| crystal | space group | method | result |
|---|---|---|---|
| Ag8GaAl4 | Amm2 | DFT (r2SCAN) | electrons per atom (filled shells, Al 3p) 2.5; band centre from the Fermi level (filled shells, Al 3p) -3.74 eV |
| BaAg2SnTe4 | I222 | r²SCAN+rVV10 | electrons per atom (filled shells, Sn 5p) 2.3; electrons per atom (filled shells, Te 5s) 1.8; band centre from the Fermi level (filled shells, Te 5s) -11.58 eV; electrons per atom (filled shells, Te 5p) 4.7; band centre from the Fermi level (filled shells, Te 5p) -2.96 eV |
| Al2Au3Zr | P6_3/mmc | DFT (r2SCAN) | electrons per atom (filled shells, Zr 4d) 3.2; band centre from the Fermi level (filled shells, Zr 4d) -2.53 eV; electrons per atom (filled shells, Au 5d) 9.6; band centre from the Fermi level (filled shells, Au 5d) -5.77 eV; electrons per atom (filled shells, Al 3p) 2.5; band centre from the Fermi level (filled shells, Al 3p) -4.16 eV |
| C10H14N2O8P2Zn2 | P21/c | r²SCAN+rVV10 | electrons per atom (filled shells, N 2p) 3.7; band centre from the valence band top (filled shells, N 2p) -4.33 eV; electrons per atom (filled shells, H 1s) 0.7; band centre from the valence band top (filled shells, H 1s) -5.22 eV; electrons per atom (filled shells, Zn 3d) 9.9; band centre from the valence band top (filled shells, Zn 3d) -3.86 eV |
| NiLaO3 | R-3c | r²SCAN+U | electrons per atom (filled shells, La 5d) 1.1; band centre from the Fermi level (filled shells, La 5d) -3.20 eV; electrons per atom (filled shells, La 4f) 0.2; band centre from the Fermi level (filled shells, La 4f) -2.33 eV; electrons per atom (filled shells, Ni 3d) 8.0; band centre from the Fermi level (filled shells, Ni 3d) -3.81 eV |
| NaK2BrF2 | P4/mmm | DFT (r2SCAN) | electrons per atom (filled shells, K 3p) 6.0; band centre from the valence band top (filled shells, K 3p) -11.31 eV; electrons per atom (filled shells, Br 4p) 5.8; band centre from the valence band top (filled shells, Br 4p) -0.48 eV; electrons per atom (filled shells, F 2p) 5.8; band centre from the valence band top (filled shells, F 2p) -1.60 eV |
| ordered Ba2AsI0.5Br0.5 | P2/m | r²SCAN+rVV10 | electrons per atom (filled shells, Ba 5p) 6.0; band centre from the valence band top (filled shells, Ba 5p) -12.93 eV; electrons per atom (filled shells, As 4s) 1.8; band centre from the valence band top (filled shells, As 4s) -8.31 eV; electrons per atom (filled shells, As 4p) 5.0; band centre from the valence band top (filled shells, As 4p) -0.37 eV |
| ordered Hf0.5Zr1.5N | P-3m1 | DFT (r2SCAN) | electrons per atom (filled shells, Hf 5d) 2.6; band centre from the Fermi level (filled shells, Hf 5d) -2.18 eV; electrons per atom (filled shells, Zr 4d) 2.7; band centre from the Fermi level (filled shells, Zr 4d) -2.07 eV; electrons per atom (filled shells, N 2p) 4.1; band centre from the Fermi level (filled shells, N 2p) -5.01 eV |
| PdAg4F5 | I4/m | DFT (r2SCAN) | electrons per atom (filled shells, Ag 4d) 9.9; band centre from the Fermi level (filled shells, Ag 4d) -2.73 eV; electrons per atom (filled shells, Pd 4d) 8.3; band centre from the Fermi level (filled shells, Pd 4d) -2.16 eV; electrons per atom (filled shells, F 2p) 5.7; band centre from the Fermi level (filled shells, F 2p) -4.58 eV |
| LaTe2 | Pma2 | r²SCAN+rVV10 | electrons per atom (filled shells, La 5d) 1.9; electrons per atom (filled shells, La 4f) 0.2; band centre from the Fermi level (filled shells, La 4f) -2.08 eV; electrons per atom (filled shells, Te 5s) 1.7; band centre from the Fermi level (filled shells, Te 5s) -11.39 eV; electrons per atom (filled shells, Te 5p) 4.3 |
| GaTlSiO4 | P6_3 | DFT (r2SCAN) | electrons per atom (filled shells, Ga 4p) 0.8; band centre from the valence band top (filled shells, Ga 4p) -4.11 eV; electrons per atom (filled shells, Si 3p) 0.9; band centre from the valence band top (filled shells, Si 3p) -4.04 eV; electrons per atom (filled shells, O 2p) 5.1; band centre from the valence band top (filled shells, O 2p) -2.38 eV |
| LaVO2(IO3)4·H2O | P2_1 | DFT (r2SCAN) | electrons per atom (filled shells, La 5d) 1.1; band centre from the valence band top (filled shells, La 5d) -3.09 eV; electrons per atom (filled shells, La 4f) 0.2; band centre from the valence band top (filled shells, La 4f) -1.92 eV; electrons per atom (filled shells, V 3d) 2.9; band centre from the valence band top (filled shells, V 3d) -2.84 eV |